DFT results

formula; case; method; remark; shortest bond from adsorbate Ti to surface Al [Å]; shortest bond from adsorbate Ti to surface Ti [Å]; shortest bond from adsorbate I to surface Al [Å]; Ti-I bond length within the adsorbate [Å]
TiI adsorbed on Al-terminated Al3Ti(110) precovered with 10.7 C per nm²; 1.4 nm² cell; rev-vdW-DF2; "the surface itself rearranges; the layer has a lower arrangement that the search missed; may include a further rebuilding of the surface"; 2.66; 2.87; 2.77; 2.91